Computed values

tetragonal Ag2NiSn in P4/nmm, (100) slab, 6.3 Å thin film by DFT-LDA → electronic density of states near the Fermi level (within about 0.2 eV) 0.639 states/eV per atom
trigonal HfZrCN in P3m1, neutral nitrogen-site vacancy (V_N), vs. pure elements, 36 atoms/cell by GGA-PBE (remark: doubtful: it includes the strain energy of another functional's geometry) → formation energy E_f 2.48 eV
Bi3SbTe6 in Pm, sheet, 1 layer by PBE+D3 (remark: doubtful) → CBM depth below vacuum 4.34 eV
trigonal Hf2NbZr3C3N3 in P31m by RPBE → electronic density of states near the Fermi level (within about 0.4 eV) 0.311 states/eV per atom
trigonal Te in P3_221, (10-11) slab, 11.6 Å thin film by GGA-PBEsol → surface energy γ 0.36 J/m²
monoclinic HfZr3Nb2C3N3 in Pm by GGA-PBE → calculated bandgap 0.00 eV
Pd2Ni3 in C2/m by GGA-PBE → cell length a 8.764 Å, b 2.669 Å, unit-cell parameter c 6.447 Å, D_calc 10.09 g cm⁻³, average nearest-neighbor distance 2.545 Å, β (conventional cell) 121.9 degrees
tetragonal HfVPd2Ni4Ge4 in I4mm by MS2 (remark: doubtful: it includes the strain energy of another functional's geometry) → E_f -0.42 eV atom⁻¹
InAlPAs in R3m, (11-20) surface, 8.2 Å film by GGA-PBEsol → calculated smallest direct gap 1.446 eV
orthorhombic Nb2Cd3Sb2P2 in Cmm2 by GGA-PBEsol → average volume per atom 24.3 A^3/atom
coccinite (HgI2), sheet, 1L by PBE+D3(BJ) → cleavage energy 0.24 J/m²
PtHgIn in P3m1, Ge substituting for In (site 3 of 3), 1 in 12 by r²SCAN → electronic density of states near the Fermi level (within about 0.4 eV) 0.346 states/eV per atom